Computed values

formula; space group; case; method; remark; result
the bcc Mo(110) / 3 atomic planes of N-terminated rock-salt TiN(111) / bcc W(110) junction; -; listed from the bottom up, matched at 10:9:10 surface cells, strained by up to 1.1%, close-packed rows parallel; r2SCAN + Landauer transport; "this method missed its lab check on sharp joins of pure metals; an idealized interface"; "AR 2.55 fΩ m²; R̄ (incident from bottom Mo) 75.6 %; mean electron reflection probability for incidence from the upper W 66.0 %; Landauer conductance per unit cross-sectional area 0.2779 ×10¹⁵ S/m²"
gaseous GeMe(OH)2⁻; -; singlet, anion of: dihydroxo(methyl)germanium; ωB97X-D3(BJ); -; "Hirshfeld charge on Ge -0.04 e; charge on the methyl ligand from Hirshfeld population analysis -0.29 e; net Hirshfeld charge per coordinated OH group -0.34 e"
monoclinic ZrO2; P21/c; C on O's site, charge +2, spin 1, on the O site with 3 Zr at a mean 2.09 Å, about C1 symmetry, nucleus: Zr with 6 O at 2.03 to 2.32 Å and 1 C at 2.44 Å, 2.44 Å from the atom with the most spin; r2SCAN on HSE06 geometries; "this charge is never the stable one; the ground state is unsure; the isotropic part lacks core polarization; in a test radical the isotropic part was over 25% off the all-electron value"; axial hyperfine parameter b of ⁹¹Zr (defined by A∥ = a + 2b) -5.15 MHz
the gas-phase dissociative ionization e⁻ + AsH2(CF3) → AsH(CF3)⁺ (rearranged) + H + 2 e⁻; -; -; r2SCAN-D4//ωB97X-D3(BJ); not checked against measurements; thermochemical threshold at 0 K 11.89 eV
pair of neutral C and Sr atoms in vacuum; -; most stable electronic state found, E = 0 for the dissociated atoms; scalar-relativistic PBE0; not checked against measurements; "energy relative to the separated atoms at R = 0.9 Å 67.94 eV; energy relative to the separated atoms at R = 1 Å 40.67 eV; energy relative to the separated atoms at R = 1.1 Å 24.37 eV; energy relative to the separated atoms at R = 1.2 Å 14.68 eV; energy relative to the separated atoms at R = 1.3 Å 8.841 eV; energy relative to the separated atoms at R = 1.4 Å 5.217 eV"
α-quartz SiO2(0001) with a geminal silanol density of 9.7 nm⁻²; -; reacted Zr(NEtMe)4 (turned into C12H33N4Zr (with H from the slab, on O)), adsorbate coverage of 0.70 per nm²; r2SCAN on r2SCAN+rVV10 geometries; other products may be lower; vacuum-level shift upon adsorption (vs. the adsorbate-free surface) -0.63 eV
dissociative ionization of gaseous PdH by electron impact to give Pd + H⁺ + 2 e⁻; -; -; PBE0-D3(BJ)//ωB97X-D3(BJ); not checked against measurements; thermochemical threshold at 0 K 15.94 eV
CH3CHCHCH2 on Ru(10-15); -; -; rev-vdW-DF2; -; "shortest C–Ru bond length between adsorbate and surface 2.12 Å; r_max(C–C), adsorbate-internal bonds 1.51 Å"